{"compound": "U3ScSb5", "space_group": "P6_3/mcm", "method": "r²SCAN+rVV10", "plasma frequency [eV]": 2.55, "√⟨v_F²⟩ [×10⁵ m/s]": 3.29, "product of resistivity and mean free path [×10⁻¹⁶ Ω m²]": 33.9, "smallest principal plasma frequency [eV]": 1.54, "ωp,max [eV]": 3.85, "resistivity × MFP along the best axis [×10⁻¹⁶ Ω m²]": 17.2}
{"compound": "NdNi2In", "space_group": "Pmma", "method": "r²SCAN", "plasma frequency [eV]": 3.69, "√⟨v_F²⟩ [×10⁵ m/s]": 4.30, "product of resistivity and mean free path [×10⁻¹⁶ Ω m²]": 16.6, "smallest principal plasma frequency [eV]": 3.22, "ωp,max [eV]": 3.99, "resistivity × MFP along the best axis [×10⁻¹⁶ Ω m²]": 14.3}
{"compound": "Mg2Pd2In", "space_group": "R-3m", "method": "r²SCAN", "plasma frequency [eV]": 6.85, "√⟨v_F²⟩ [×10⁵ m/s]": 9.65, "product of resistivity and mean free path [×10⁻¹⁶ Ω m²]": 10.5, "smallest principal plasma frequency [eV]": 5.39, "ωp,max [eV]": 7.47, "resistivity × MFP along the best axis [×10⁻¹⁶ Ω m²]": 9.20}
{"compound": "Mg5HfAu6", "space_group": "Immm", "method": "r²SCAN", "plasma frequency [eV]": 5.49, "√⟨v_F²⟩ [×10⁵ m/s]": 7.89, "product of resistivity and mean free path [×10⁻¹⁶ Ω m²]": 13.7, "smallest principal plasma frequency [eV]": 4.62, "ωp,max [eV]": 6.30, "resistivity × MFP along the best axis [×10⁻¹⁶ Ω m²]": 10.9}
{"compound": "silver diphosphide", "space_group": "C2/m", "method": "r²SCAN", "plasma frequency [eV]": 1.08, "√⟨v_F²⟩ [×10⁵ m/s]": 3.95, "product of resistivity and mean free path [×10⁻¹⁶ Ω m²]": 173, "smallest principal plasma frequency [eV]": 0.90, "ωp,max [eV]": 1.31, "resistivity × MFP along the best axis [×10⁻¹⁶ Ω m²]": 124}
{"compound": "LaCo4P12", "space_group": "Im-3", "method": "r²SCAN", "plasma frequency [eV]": 2.43, "√⟨v_F²⟩ [×10⁵ m/s]": 2.59, "product of resistivity and mean free path [×10⁻¹⁶ Ω m²]": 23.0}
{"compound": "TaNiIrZn", "space_group": "F-43m", "method": "r²SCAN", "plasma frequency [eV]": 0.52, "√⟨v_F²⟩ [×10⁵ m/s]": 1.73, "product of resistivity and mean free path [×10⁻¹⁶ Ω m²]": 339}
{"compound": "Mn2TiS4", "space_group": "Imma", "method": "r²SCAN", "plasma frequency [eV]": 1.11, "√⟨v_F²⟩ [×10⁵ m/s]": 2.19, "product of resistivity and mean free path [×10⁻¹⁶ Ω m²]": 92.4, "smallest principal plasma frequency [eV]": 0.77, "ωp,max [eV]": 1.45, "resistivity × MFP along the best axis [×10⁻¹⁶ Ω m²]": 55.9}
{"compound": "Bi2CoPd3O8", "space_group": "P-1", "method": "r²SCAN+U", "plasma frequency [eV]": 2.39, "√⟨v_F²⟩ [×10⁵ m/s]": 3.50, "product of resistivity and mean free path [×10⁻¹⁶ Ω m²]": 42.9, "smallest principal plasma frequency [eV]": 0.57, "ωp,max [eV]": 4.02, "resistivity × MFP along the best axis [×10⁻¹⁶ Ω m²]": 17.2}
{"compound": "AgZn3Ga", "space_group": "Cmcm", "method": "r²SCAN", "plasma frequency [eV]": 6.98, "√⟨v_F²⟩ [×10⁵ m/s]": 12.3, "product of resistivity and mean free path [×10⁻¹⁶ Ω m²]": 13.0, "smallest principal plasma frequency [eV]": 6.24, "ωp,max [eV]": 7.45, "resistivity × MFP along the best axis [×10⁻¹⁶ Ω m²]": 11.4}
{"compound": "Y8As4PSe3", "space_group": "R-3m", "method": "r²SCAN", "plasma frequency [eV]": 4.52, "√⟨v_F²⟩ [×10⁵ m/s]": 8.44, "product of resistivity and mean free path [×10⁻¹⁶ Ω m²]": 20.6, "smallest principal plasma frequency [eV]": 4.47, "ωp,max [eV]": 4.54, "resistivity × MFP along the best axis [×10⁻¹⁶ Ω m²]": 20.5}
{"compound": "La3IrGa3Sn2", "space_group": "P-62m", "method": "r²SCAN", "plasma frequency [eV]": 2.76, "√⟨v_F²⟩ [×10⁵ m/s]": 4.24, "product of resistivity and mean free path [×10⁻¹⁶ Ω m²]": 30.0, "smallest principal plasma frequency [eV]": 2.50, "ωp,max [eV]": 3.22, "resistivity × MFP along the best axis [×10⁻¹⁶ Ω m²]": 19.8}